Calculations on In3GaSbAs3 (Amm2) with GGA-PBEsol yield a cell volume per atom of 28 Å³/atom.
With GW (G0W0 from HSE06), we obtain for As$_{3}$Ga$_{2}$In$_{4}$P$_{3}$ (#156) (at 1 GPa) a computed lowest direct band-gap energy E$_{dir}$ of 1.068 eV.
With HISS, we obtain for AgF$_{2}$H (#194) a computed lowest direct band-gap energy E$_{dir}$ of 4.588 eV.
With GGA-PBEsol, we obtain for cubic CsPbCl3 (Pm-3m) (remark: doubtful) a mass per unit volume of 4.187 g cm⁻³, an average distance from each atom to its closest neighbor of 3.040 Å, an a-axis length of 5.615 Å and a Pb-site bond length averaged over the 6 nearest neighbours of 2.808 Å. As measured, it has a density of 4.168 g/cm³ (cubic perovskite, 323 K, X-ray) and a = 5.605 Å (cubic).
Calculations on Cu$_{2}$Mg$_{3}$Si$_{2}$Zn (#156) with r2SCAN+rVV10 yield a near-Fermi-level density of states (DOS, window half-width ≈ 0.2 eV) of 0.249 states/eV per atom.
Calculations on rhombohedral BaBiO$_{3}$ (-0.8% uniaxial strain along [0001]) with r²SCAN yield a strain-induced change in total energy of 0.441 meV atom⁻¹ and a uniaxial tensile stress (negative in compression) of -1.060 GPa.
Calculations on PtS$_{10}$Sn$_{2}$Zr$_{2}$ (#164) (at 1 GPa) with rVV10 yield a lowest zone-center optical phonon frequency (negative if imaginary) of 18.17 cm-1.
With r²SCAN, we obtain for AuIRb$_{2}$ (#166) a lowest zone-center optical phonon frequency (negative if imaginary) of 43.05 cm-1, an average high-frequency dielectric constant of 3.083, a zero-frequency electronic refractive index (directional average) of 1.756 and a Δn (n$_{e}$ − n$_{o}$) of -0.006.
Calculations on Ca3Sc2O6 (I4/mmm) (at 6 GPa) with MN12-SX yield a computed energy gap of 4.3 eV.
Calculations on Al$_{3}$GaN$_{3}$Sb (#8) with r²SCAN yield a cell volume per atom of 16 Å³/atom.
Calculations on L12 TaCo3 (Pm-3m) (+1.5% biaxial strain in the (001) plane, other dimensions held) with PET-MAD-S 1.6 (machine-learned potential) (remark: without LO-TO splitting) yield a top zone-centre optical mode of 244 cm-1.
Calculations on ordered Ga$_{0.75}$Al$_{0.25}$P (#121) with GFN1-xTB (tight binding) yield a cell volume per atom of 22 Å³/atom.
Calculations on GeTe$_{4}$Zn$_{2}$ (#121) with rev-vdW-DF2 yield an E$_{form}$ of -0.2 eV per atom.
Calculations on PtSeTe (#31) with GGA-PBEsol yield a cell volume per atom of 23 Å³/atom.
Calculations on ZnGaAsS (R3m) (+2.25% biaxial strain in the (0001) plane, other dimensions held) with r²SCAN yield a strain-induced change in total energy of 11.30 meV atom⁻¹ and a mean in-plane stress σ$_{∥}$ (positive = tensile) of 3.747 GPa.
Calculations on In2GaAlSb4 (P3m1) with PET-OMAD-S (machine-learned potential) yield a cell volume per atom of 32 Å³/atom.